First-principles data

compound & space group & case & method & remark & formation energy [eV] \\
\hline
mu-Nb$_6$Co$_7$ & - & neutral $\mathrm{V_{Nb}}$, site 6c at 0 0 0.45, Nb-rich & DFT-r2SCAN & - & 2.0 \\
MgGeTeO6 & P-31c & neutral Ge vacancy, Ge-rich & DFT-r2SCAN & - & 10.7 \\
NbCoP & #62 & neutral $\mathrm{V_{Co}}$, Co-rich & DFT-r2SCAN & - & 0.9 \\
PbNb$_3$S$_6$ & #193 & neutral $\mathrm{V_{Pb}}$, Pb-rich & DFT-r2SCAN & - & 1.4 \\
Y$_2$Cu(SO$_4$)$_2$(TeO$_3$)$_2$ & #2 & neutral $\mathrm{V_{Cu}}$, Cu-rich & DFT-r2SCAN & - & 3.1 \\
BaMnSb2 & I4/mmm & neutral Sb vacancy, site 4c at 0 0.5 0, Sb-rich & r2SCAN+rVV10 & Another defect let the crystal relax to a form that is 7 meV per atom lower, so the crystal may be unstable, though in a metal so small a gain may come from the sampling of k-points & 1.0 \\
LaY7O12 & C2/c & neutral La vacancy, La-rich & DFT-r2SCAN & - & 13.6 \\
ScFeSi & #62 & neutral $\mathrm{V_{Si}}$, Si-rich & DFT-r2SCAN & - & 3.0 \\
Cu$_2$MgSiSe$_4$ & #31 & neutral $\mathrm{V_{Mg}}$, Mg-rich & DFT-r2SCAN & - & 2.9 \\
Sc$_2$GeTe$_4$ & #12 & neutral $\mathrm{V_{Sc}}$, Sc-rich & r2SCAN+rVV10 & - & 4.5 \\
B$_6$P & #166 & neutral $\mathrm{V_{P}}$, P-rich & DFT-r2SCAN & - & 6.5 \\
Sr$_4$CaMn$_2$O$_6$S$_2$ & #115 & neutral $\mathrm{V_{S}}$, S-rich & DFT-r2SCAN & - & 4.0 \\
Bi$_2$Cr$_3$O$_8$ & #186 & neutral $\mathrm{V_{Cr}}$, Cr-rich & r2SCAN+U & - & 6.7 \\
SnS & Cmcm & neutral Sn vacancy, Sn-rich & r2SCAN+rVV10 & - & 1.8 \\
Al$_5$C$_3$N & #194 & neutral $\mathrm{V_{C}}$, site 2a at 0 0 0, C-rich & DFT-r2SCAN & - & 3.5 \\
YRu$_2$Si$_2$ & #139 & neutral $\mathrm{V_{Si}}$, Si-rich & DFT-r2SCAN & - & 4.9 \\
SrAgTeF & #129 & neutral $\mathrm{V_{Te}}$, Te-rich & DFT-r2SCAN & - & 2.3 \\
La$_2$RuRh$_3$Si$_4$ & #115 & neutral $\mathrm{V_{La}}$, La-rich & DFT-r2SCAN & - & 4.3 \\
kagome FeSn & P6/mmm & neutral Sn vacancy, site 2d at 1/3 2/3 0.5, Sn-rich & DFT-r2SCAN & ends as Fe on Sn's site beside a vacancy of Fe & 1.5 \\
Sc$_2$Fe$_3$Si$_5$ & #128 & neutral $\mathrm{V_{Sc}}$, Sc-rich & DFT-r2SCAN & - & 3.4 \\
Rb$_2$CuVS$_4$ & #70 & neutral $\mathrm{v_{V}}$, V-rich & r2SCAN+rVV10 & - & 5.8 \\
rhombohedral LaCuO$_3$ & - & neutral $\mathrm{V_{Cu}}$, Cu-rich & DFT-r2SCAN & - & 4.0 \\
orthorhombic SrCuO$_2$ & - & neutral $\mathrm{V_{Cu}}$, Cu-rich & DFT-r2SCAN & - & 1.8 \\
MgSeO$_4$ & #63 & neutral $\mathrm{V_{O}}$, site 8f at 0 0.24 0.04, O-rich & DFT-r2SCAN & - & 1.0 \\
B-type Sc$_2$O$_3$ & - & neutral $\mathrm{V_{O}}$, site 4i at 0.29 0 0.38, O-rich & DFT-r2SCAN & - & 6.6 \\
Rh3Bi2S2 & C2/m & neutral Bi vacancy, site 4i at 0.49 0 0.22, Bi-rich & DFT-r2SCAN & - & 1.4 \\
MgTe & F-43m & neutral Mg vacancy, Mg-rich & r2SCAN+rVV10 & - & 4.6 \\
permingeatite (Cu$_3$SbSe$_4$) & - & neutral $\mathrm{V_{Cu}}$, site 2a at 0 0 0, Cu-rich & DFT-r2SCAN & - & 0.4 \\
Fr$_3$Bi$_2$Cl$_9$ & #164 & neutral $\mathrm{V_{Cl}}$, site 6i at 0.17 0.83 0.66, Cl-rich & r2SCAN+rVV10 & - & 2.9 \\
CuWO$_3$F$_2$ & #11 & neutral $\mathrm{V_{F}}$, F-rich & DFT-r2SCAN & - & 3.6 \\
FeAsO$_4$ & #2 & neutral $\mathrm{V_{Fe}}$, Fe-rich & r2SCAN+U & - & 8.8 \\
La$_3$Ge$_6$N$_{11}$ & #100 & neutral $\mathrm{V_{La}}$, site 4c at 0.18 0.68 0.01, La-rich & DFT-r2SCAN & - & 9.0 \\